According to r2SCAN, LaNiRhB2C in I-4m2 has a 450 nm reflectance of 52 %, a 550 nm reflectance of 49 %, a 633 nm reflectance of 48 % and a 650 nm reflectance of 49 %.
At the r2SCAN+U level, Cu2TaF8 in P-3m1 shows a 450 nm reflectance of 5 %, a 550 nm reflectance of 5 %, a 633 nm reflectance of 4 % and a 650 nm reflectance of 4 %.